GaAl4P5 (Cm, No. 8) by DFT-PBEsol (remark: doubtful) → mean electron mass 0.33 electron masses
BaPbTi2O6 (Pmm2, No. 25), +0.8% biaxial strain in the (010) plane by DFT-PBEsol (remark: doubtful) → mean electron mass 0.70 electron masses
GeC4Si3 (P3m1, No. 156), at 5 GPa by revPBE → mean electron mass 0.49 electron masses
Cd5SeTe4 (R3m), -1.2% biaxial strain in the (0001) plane by DFT-PBEsol → mean electron mass 0.05 electron masses
Cs2CdPbBr6 (Fm-3m, No. 225) by PBE+D3(BJ) → mean electron mass 0.26 electron masses
K5AuPBi (P63mc) by DFT-PBE → mean electron mass 0.22 electron masses
rutile ZnF2 by PBE+D3 → mean electron mass 0.43 electron masses
W5S6Se4 (Cm, No. 8), -2.4% biaxial strain in the (001) plane, other dimensions held by DFT (LDA) (remark: doubtful) → mean electron mass 0.49 electron masses
InP3O9 (Cc, No. 9), +1.6% biaxial strain in the (001) plane by DFT-PBE → mean electron mass 0.62 electron masses
Cd4ZnS2Te3 (R3m, No. 160) by SCAN (remark: doubtful) → mean electron mass 0.09 electron masses
cubic CaF2, +0.5% biaxial strain in the (111) plane by DFT (LDA) → mean electron mass 0.55 electron masses
GeSi2 (P-3m1, No. 164) by DFT (LDA) → mean electron mass 0.26 electron masses
HfSi2N4 (P21/m) by GFN1-xTB (tight binding) (remark: doubtful) → mean electron mass 5.14 electron masses
BaAlSiH (P3m1, No. 156) by rSCAN → mean electron mass 0.29 electron masses
ZnSn3O4 (P4mm, No. 99) by DFT-PBEsol → mean electron mass 0.51 electron masses
ZrSnSi2O8 (Immm, No. 71), -3% biaxial strain in the (001) plane by DFT-PBEsol → mean electron mass 0.45 electron masses